DFT results

Compound; Case; Functional; Remark; Result
the reaction SiHCH2CHCH2* → CH2CHCH2* + SiH* on Co/Si-terminated CoSi(100); -; harmonic transition-state theory on rev-vdW-DF2; this method missed its lab check on barriers; "log10 of the forward rate constant in s⁻¹ (200 °C) 1.9; log10 of the forward rate constant in s⁻¹ (300 °C) 3.8; log10 of the forward rate constant in s⁻¹ (400 °C) 5.1; log10 of the backward rate constant in s⁻¹ (300 °C, per site at unit coverages) 5.9"
the reaction MoOI3* → MoOI2* + I* on Mo(110) precovered with 14.3 Si per nm²; 1.12 nm² cell; harmonic transition-state theory on rev-vdW-DF2; this method missed its lab check on clean surfaces' barriers; "log10 of the forward rate constant in s⁻¹ (200 °C) 7.6; log10 of the forward rate constant in s⁻¹ (300 °C) 8.4; log10 of the forward rate constant in s⁻¹ (400 °C) 8.9"